Simulation summary

CH$_3$CH(CH$_3$)OH* → CH$_3$CH(CH$_2$)OH* + H* on Ru(0001) precovered with 1.3 cod nm⁻², 1.59 nm² cell, cod: 1,5-cyclooctadiene
functional: harmonic transition-state theory on r2SCAN+rVV10//rev-vdW-DF2
remark: the same calculation in rev-vdW-DF2 missed its lab check on clean surfaces' barriers; may be too fast, as any rise to the separated fragments isn't counted
200 °C forward rate constant, log10(k/s⁻¹): 6.1
300 °C forward rate constant, log10(k/s⁻¹): 7.1
400 °C forward rate constant, log10(k/s⁻¹): 7.9

reaction Ir(MeCp)(cod)* → Ir(cyclo[CCH2CH2CHCHCH2CH2CH])(MeCp)* + H* on Ir(211) precovered with 7.7 CO per nm², 1.82 nm² cell, cod: 1,5-cyclooctadiene
functional: harmonic transition-state theory on RPBE//rev-vdW-DF2
remark: may be too fast, as any rise to the separated fragments isn't counted; the reactant is unbound in this method, so this means little
200 °C forward rate constant, log10(k/s⁻¹): -27.4
300 °C forward rate constant, log10(k/s⁻¹): -20.7
400 °C forward rate constant, log10(k/s⁻¹): -16.0